Computed values

With HSE06@PBE, we obtain for Mg$_2$SnSiO$_6$ in Cc (lattice parameters set to Mg$_2$GeSiO$_6$ values) a calculated smallest valence-to-conduction band gap at the same k-point of 4.259 eV.
Measurements on LiI (Fm-3m) find a band gap of 6.0 eV. With rSCAN, we obtain for LiI in Fm$\bar{3}$m a calculated smallest valence-to-conduction band gap at the same k-point of 5.027 eV.